Q: What does r2SCAN with a full core hole give for an O atom (of a hydroxyl; neighbours In at 2.26 Å (which has 6 O), In at 2.30 Å (5 O), In at 2.33 Å (6 O); H at 1.007 Å; 1.01 Å from the defect) at interstitial H (charge +1; as a hydroxyl; nearest metals In at 2.6 Å, In at 2.7 Å, In at 2.8 Å, In at 2.9 Å and In at 3.0 Å) in amorphous In-Zn oxide (In:Zn = 5:1) (remark: such values missed their lab check; a learned potential made the glass)?
A: The O K-edge XAS onset shift vs. the same atom in the defect-free structure is 1.88 eV and the O K-edge XANES centroid shift (same atom, with defect minus without) is 1.28 eV.

Q: What does LAK with a full core hole on r2SCAN geometries give for an O atom (neighbours Ga at 1.88 Å (which has 4 O), Ga at 1.90 Å (5 O), Ga at 1.91 Å (4 O); 2.16 Å from the defect) at an O vacancy (charge +2; the missing O was bonded to 2 Ga and 1 Zn; nearest metals Ga at 2.1 Å, Ga at 2.5 Å, Zn at 2.6 Å, Ga at 2.9 Å and Ga at 3.3 Å) in amorphous ternary oxide containing gallium and zinc in a mole ratio of 5 to 1 (remark: such values missed their lab check; a learned potential made the glass; includes a lasting rearrangement of the glass)?
A: The O K-edge XAS onset shift vs. the same atom in the defect-free structure is 0.63 eV and the O K-edge XANES centroid shift (same atom, with defect minus without) is -0.42 eV.

Task: estimate the r2SCAN with a full core hole result for an O atom (neighbours Ga at 1.86 Å (which has 3 O), In at 2.12 Å (5 O), In at 2.19 Å (5 O); 3.13 Å from the defect) at an O vacancy (charge 0; the missing O was bonded to 1 In, 1 Ga and 2 Zn; nearest metals Ga at 1.5 Å, In at 1.9 Å, Zn at 2.4 Å, Zn at 2.5 Å and Zn at 3.6 Å) in amorphous InGaZnO4 with a low mass density of 5.24 g cm⁻³ (remark: such values missed their lab check; a learned potential made the glass).
Answer: O K-edge XAS onset shift vs. the same atom in the defect-free structure -0.56 eV and O K-edge XANES centroid shift (same atom, with defect minus without) -0.08 eV

Q: What does LAK with a full core hole on r2SCAN geometries give for an O atom (neighbours In at 2.05 Å (which has 5 O), In at 2.09 Å (6 O), In at 2.10 Å (4 O); 2.18 Å from the defect) at an O vacancy (charge +2; the missing O was bonded to 4 In; nearest metals In at 2.2 Å, In at 2.4 Å, In at 2.7 Å, In at 2.8 Å and In at 3.5 Å) in a-InGaZnO (In:Ga:Zn = 10:1:1) (remark: such values missed their lab check; a learned potential made the glass)?
A: The O K-edge XAS onset shift vs. the same atom in the defect-free structure is 0.01 eV and the O K-edge XANES centroid shift (same atom, with defect minus without) is 0.01 eV.